Simulation summary

crystal  space group  case  method  remark  result
monoclinic HfO2  P2_1/c, monoclinic  carbon at the oxygen position, charge -1, spin 1/2, on the O site with 4 Hf at a mean 2.20 Å, about C1 symmetry, nucleus: O with 3 Hf at 2.04 to 2.15 Å, 2.91 Å from the atom with the most spin  r²SCAN on HSE06 geometries  this charge is never the stable one  ¹⁷O nuclear quadrupole coupling e²Qq/h -0.61 MHz; spin density integrated over the atom's Voronoi cell 0.028 electrons
indium gallium zinc oxide (InGaZnO4)  P2/m, monoclinic  nitrogen interstitial, Ga and Zn ordered in rows, charge +2, spin 1/2, about Cs symmetry, nucleus: O with 1 N at 1.36 Å and 1 Ga at 1.95 Å, 1.36 Å from the atom with the most spin  r²SCAN on HSE06 geometries  -  ¹⁷O nuclear quadrupole coupling e²Qq/h -11.2 MHz; spin density integrated over the atom's Voronoi cell 0.117 electrons
antiferrodistortive O3SrTi  -  strontium vacancy, charge -1, spin 1/2, about C1 symmetry, nucleus: O with 2 Ti at 1.86 to 1.98 Å and 3 Sr at 2.68 to 2.83 Å, 2.79 Å from the atom with the most spin, mean of 2 alike  r²SCAN on HSE06 geometries  this charge is never the stable one; some of the distortion may be the host's own  ¹⁷O nuclear quadrupole coupling e²Qq/h -0.74 MHz; spin density integrated over the atom's Voronoi cell 0.032 electrons
sapphire (Al2O3)  -  carbon interstitial, charge +3, spin 1/2, about C1 symmetry, nucleus: O with 4 Al at 1.86 to 1.98 Å, 2.44 Å from the atom with the most spin  r²SCAN on HSE06 geometries  a lower, rearranged state exists  ¹⁷O nuclear quadrupole coupling e²Qq/h 2.55 MHz; spin density integrated over the atom's Voronoi cell 0.039 electrons
α-quartz O2Si  -  vacancy–boron complex (V_{O}–B_{Si}), charge 0, spin 1/2, about C1 symmetry, nucleus: O with 2 Si at 1.61 to 1.62 Å, 1.62 Å from the atom with the most spin, the lower in isotropic coupling's size of 2 such  r²SCAN on HSE06 geometries  -  ¹⁷O nuclear quadrupole coupling e²Qq/h -5.28 MHz; spin density integrated over the atom's Voronoi cell 0.053 electrons
wurtzite OZn  -  vacancy–fluorine complex (V_{Zn}–F_{O}), charge +1, spin 1, about Cs symmetry, nucleus: O with 4 Zn at 1.95 to 1.98 Å, 3.02 Å from the atom with the most spin, mean of 2 alike  r²SCAN on HSE06 geometries  -  ¹⁷O nuclear quadrupole coupling e²Qq/h -0.67 MHz; spin density integrated over the atom's Voronoi cell 0.045 electrons
β-Ga2O3  C2/m, monoclinic  carbon at the oxygen position, charge +3, spin 1/2, on the O site with 3 Ga at a mean 1.91 Å, about C1 symmetry, nucleus: O with 1 C at 1.40 Å and 2 Ga at 1.95 to 2.04 Å, 1.4 Å from the atom with the most spin  r²SCAN on HSE06 geometries  this charge is never the stable one  ¹⁷O nuclear quadrupole coupling e²Qq/h 8.16 MHz; spin density integrated over the atom's Voronoi cell 0.092 electrons
bixbyite In2O3  -  oxygen–titanium complex (O_{i}–Ti_{In}), charge 0, spin 1/2, on the In site with 6 O at a mean 2.19 Å, about C1 symmetry, nucleus: O with 1 Ti at 2.10 Å, 3 In at 2.12 to 2.23 Å and 1 O at 2.40 Å, 2.4 Å from the atom with the most spin  DD-PBE0 on HSE06 geometries  this charge is never the stable one; the sign means little, as η is near 1  ¹⁷O nuclear quadrupole coupling e²Qq/h -1.04 MHz
monoclinic ZrO2  P21/c  Fe on Zr's site, charge +2, spin 3, about C1 symmetry, nucleus: O with 1 Fe at 1.94 Å and 3 Zr at 2.26 to 2.73 Å, 1.94 Å from the atom with the most spin  r²SCAN on HSE06 geometries  -  ¹⁷O nuclear quadrupole coupling e²Qq/h -2.99 MHz; spin density integrated over the atom's Voronoi cell 0.182 electrons
hafnium zirconium oxide (HfZrO4)  Pc, monoclinic  vacancy–vacancy complex (V_{Zr}–V_{O}), polar orthorhombic phase, Hf and Zr in alternate (001) planes, charge -3, spin 1/2, on the O site with 1 Hf and 2 Zr at a mean 2.11 Å, about C1 symmetry, nucleus: O with 1 Zr at 1.92 Å and 1 Hf at 2.00 Å, 4.85 Å from the atom with the most spin  r²SCAN on HSE06 geometries  -  ¹⁷O nuclear quadrupole coupling e²Qq/h -0.87 MHz; spin density integrated over the atom's Voronoi cell 0.034 electrons
rutile (O2Ti)  -  copper at the titanium position, charge -1, spin 1, about D2h symmetry, nucleus: O with 2 Ti at 1.90 to 1.92 Å and 1 Cu at 1.99 Å, 1.99 Å from the atom with the most spin, mean of 4 alike  r²SCAN on HSE06 geometries  -  ¹⁷O nuclear quadrupole coupling e²Qq/h -3.82 MHz; spin density integrated over the atom's Voronoi cell 0.152 electrons
MgO  Fm-3m  vacancy of Mg next to a vacancy of Mg, charge -2, spin 1, about D2h symmetry, nucleus: O with 4 Mg at 2.04 to 2.11 Å, with the most spin, mean of 2 alike  r²SCAN on HSE06 geometries  -  ¹⁷O nuclear quadrupole coupling e²Qq/h -13.6 MHz; spin density integrated over the atom's Voronoi cell 0.730 electrons
hafnon (HfO4Si)  -  phosphorus at the silicon position, charge -2, spin 1/2, about C1 symmetry, nucleus: O with 1 Si at 1.66 Å and 2 Hf at 2.06 to 2.30 Å, 2.88 Å from the atom with the most spin  r²SCAN on HSE06 geometries  this charge is never the stable one  ¹⁷O nuclear quadrupole coupling e²Qq/h 3.00 MHz; spin density integrated over the atom's Voronoi cell 0.016 electrons